First-principles data

Formula; System; Theory; Remark; Decadic logarithm of the rate coefficient in s⁻¹ for reaction out of the adsorbed state at 250 °C
amorphous SiO2 with 4.1 OH per nm²; "reaction O-[C4H12NSi]* + TiCl4 → O-TiCl3* + [C4H12NSi]Cl at a full inhibitor layer of bis(dimethylamino)dimethylsilane (bound by SiMe2(NMe2)2 + H* → SiC4H12N* + C2H7N; 2.1 per nm²), less one molecule per cell,, 1.45 nm² cell, gas at 10 Pa"; transition-state theory on rev-vdW-DF2//r²SCAN+rVV10; "not checked against measurements; one patch of a glass that a learned potential made; the reference layer relaxed to a lower form; the slab has a lower form; with estimated vibrations"; -3.0